Computed values

* Rb<sub>2</sub>NaRhBr<sub>6</sub> (space group P-3m1, trigonal), neutral Br vacancy, 30-atom cell, from the pure elements: r²SCAN defect formation energy 2.06 eV
* PdTi<sub>2</sub>Ge<sub>2</sub> (space group P4/mbm, tetragonal), (100) surface plane, 9.6 Å film: GGA-PBEsol work function 3.82 eV
* TiMo (space group Pmmn, orthorhombic), (001) surface plane, 8.9 Å film: GGA-PBEsol surface energy 2.32 J/m²
* La<sub>2</sub>Pd<sub>2</sub>SiAs (space group P-6m2, hexagonal): HSE (remark: doubtful: it includes the strain energy of another functional's geometry) energy of formation -1.27 eV per atom
* Te (space group Pm-3m), (111) surface, 9.1 Å film: MS2 (remark: doubtful: it includes the strain energy of another functional's geometry) surface energy 0.40 J/m²
* K<sub>2</sub>MgGeSe<sub>4</sub> (space group I-42m, tetragonal), (001) surface plane, 10.0 Å film: SCAN calculated band gap 0.73 eV
* Co<sub>4</sub>Ni<sub>2</sub>Pt<sub>3</sub>Cu (space group Cm, monoclinic): PET-OMat-S (machine-learned potential) bulk modulus 195 GPa
* Cs2Pd3S4 (space group Fmmm), (110) surface, 5.4 Å film: HISS calculated smallest direct gap 1.214 eV
* CaZnGe (space group P31m, trigonal), neutral antisite Zn on the Ge sublattice (3-fold site), 27-atom cell, from the pure elements: r²SCAN+D3(BJ)+SOC defect formation energy 1.54 eV
* WAlO<sub>4</sub> (space group C2/m, monoclinic), P on the O site (site 1 of 3), 12.5% P: optB86b-vdW net spin moment of the cell 0.958 μB, largest spin moment on one atom 0.286 μB
* IrInO<sub>4</sub> (space group P2/c, monoclinic), (001) surface plane, 5.3 Å film: SCAN+rVV10 electron affinity 5.97 eV
* ZrTaSe<sub>2</sub>Te<sub>2</sub> (space group P-3m1, trigonal), neutral Te self-interstitial, 24-atom cell: r²SCAN+D3(BJ) density of states within about 0.4 eV of the Fermi level 0.396 states/eV per atom
* Sr<sub>2</sub>O<sub>5</sub>I (space group C2, monoclinic), (100) surface plane, 13.6 Å film: GGA-PBEsol surface energy 0.93 J/m²
* L21 Zr<sub>2</sub>TiAl: GGA-PBEsol net moment 0.38 μB per atom
* Pd<sub>6</sub>Cu<sub>2</sub>Ge (space group C2/m, monoclinic), Bi on the Ge site, 1 in 4: r²SCAN+D3(BJ)-ATM density of states within about 0.4 eV of the Fermi level 0.530 states/eV per atom
* NbRu<sub>2</sub>RhAl<sub>2</sub> (space group P4mm, tetragonal), Ag on the Ru site (14-fold site), 1 in 8: r²SCAN+rVV10 substitution energy 1.80 eV
* YZr<sub>5</sub>N<sub>6</sub> (space group C2/m, monoclinic), (010) surface plane, 4.9 Å film: DFT-LDA (remark: doubtful: it includes the strain energy of another functional's geometry) surface energy 3.42 J/m²
* LaRuGe<sub>3</sub> (space group I4mm, tetragonal), (100) surface plane, 4.4 Å film: SG4 (remark: doubtful: it includes the strain energy of another functional's geometry) surface energy 1.35 J/m²
* NbWSi2C4 (space group P3m1), N substituting for C (next to 1 Si and 3 W), 1 in 16: PET-OMat-S (machine-learned potential) substitution energy -1.49 eV
* ordered In<sub>0.6</sub>Al<sub>0.4</sub>P<sub>0.6</sub>Sb<sub>0.4</sub> (space group Cm, monoclinic), N on the P site (site 3 of 3), 1 in 9: GGA-PBEsol substitution energy 0.44 eV
* RuRh<sub>6</sub>Pd (space group P4/mmm, tetragonal), neutral antisite Rh on the Pd sublattice, 32-atom cell, from the pure elements: LAK (remark: doubtful: it includes the strain energy of another functional's geometry) defect formation energy -0.34 eV
* CdCN<sub>2</sub> (space group R-3m, rhombohedral), Pt on the Cd site, 1 in 16: vdW-DF net spin moment of the cell 2 μB, largest spin moment on one atom 1.117 μB
* Sc<sub>2</sub>PdCu<sub>2</sub> (space group I4/mmm, tetragonal), (100) surface plane, 9.9 Å film: r²SCAN work function 3.71 eV
* Nb<sub>12</sub>Fe<sub>2</sub>PdRu (space group Fm-3, cubic): DFT-LDA (remark: doubtful: it includes the strain energy of another functional's geometry) energy of mixing from Nb6FeRu and Nb6FePd in the Pm-3 structure -5.938 meV/atom